missing O atom with F added, near the boundary of amorphous SiO2 on amorphous InGaZnO4 (model 2), d_int = 5.7 Å (in a-SiO2, from interface #1); HISS (remark: one site in one model; not checked against measurements); passivation reaction energy (negative if exothermic) exchanging atoms with F2 molecules (Fermi level at mid-gap of amorphous InGaZnO4) -4.96 eV; passivation reaction energy (negative if exothermic) from HF, releasing 1/2 H2 (Fermi level at mid-gap of amorphous InGaZnO4) -1.92 eV
an O vacancy with added F near the interface of amorphous Al2O3 on amorphous InGaZnO4, 2.5 Å into the amorphous InGaZnO4 from interface 2; DFT (r2SCAN) (remark: one site in one model; a nearby site is lower; a lower state of another sort isn't counted; a lower structure may be missing; not checked against measurements); passivation reaction energy (negative if exothermic) exchanging atoms with F2 molecules (Fermi level at mid-gap of amorphous InGaZnO4) -3.79 eV; passivation reaction energy (negative if exothermic) from HF, releasing 1/2 H2 (Fermi level at mid-gap of amorphous InGaZnO4) -0.97 eV
F-decorated O vacancy near the interface of amorphous HfO2 on amorphous In2O3, d_int = 0.0 Å (in a-HfO2, from interface #1); DFT (r2SCAN) (remark: one site in one model; a lower structure may be missing; not checked against measurements); passivation reaction energy (negative if exothermic) exchanging atoms with F2 molecules (Fermi level at mid-gap of amorphous In2O3) -3.75 eV; passivation reaction energy (negative if exothermic) from HF, releasing 1/2 H2 (Fermi level at mid-gap of amorphous In2O3) -0.93 eV
Si dangling bond (backed by three O) with added F near the interface of SiO2 on Si(001) (model 3), d_int = 3.6 Å (in a-SiO2, from interface #2); hybrid DFT (HSE06) (remark: one site in one model; the site was built around H, so may be tight; a lower structure may be missing; not checked against measurements); passivation reaction energy (negative if exothermic) exchanging atoms with F2 molecules (Fermi level at mid-gap of Si) -6.16 eV; passivation reaction energy (negative if exothermic) from HF, releasing 1/2 H2 (Fermi level at mid-gap of Si) -3.26 eV
As dangling bond (backed by one As, one Ga and one In) with added F near the interface of Al2O3 on As-terminated In0.5Ga0.5As(001), 0.9 Å below the upper Al2O3/As-terminated In0.5Ga0.5As(001) interface (interface 1), in the In0.5Ga0.5As; HISS (remark: one site in one model; the site was built around H, so may be tight; a lower structure may be missing; the passivant doesn't stay bonded at the defect; the defect moves or rebonds away from this site; not checked against measurements); passivation reaction energy (negative if exothermic) exchanging atoms with F2 molecules (Fermi level at mid-gap of In0.5Ga0.5As) -4.59 eV; passivation reaction energy (negative if exothermic) from HF, releasing 1/2 H2 (Fermi level at mid-gap of In0.5Ga0.5As) -1.55 eV
an O vacancy with added 2 F near the interface of amorphous Al2O3 on amorphous InGaZn4O7, 0.7 Å into the amorphous Al2O3 from interface 1; DFT (r2SCAN) (remark: one site in one model; includes a wider rearrangement of the stack; a lower structure may be missing; not checked against measurements); passivation reaction energy (negative if exothermic) exchanging atoms with F2 molecules (Fermi level at mid-gap of amorphous InGaZn4O7) -6.07 eV; passivation reaction energy (negative if exothermic) from 2 HF, releasing H2 (Fermi level at mid-gap of amorphous InGaZn4O7) -0.44 eV